Within DFT (r2SCAN), diffusion of P along the coincidence interface between Rh(111) and N-terminated TiN(111) (16:13 lattice match, 13.9° rotation, strains of -0.4% and -0.4% in TiN) (remark: this method missed its lab check; an idealized interface) is found to have a migration barrier of the P_Rh–V_Rh complex in the [-101] direction of 1.13 eV and a migration barrier of the P_Rh–V_Rh complex in the [1-21] direction of 1.13 eV.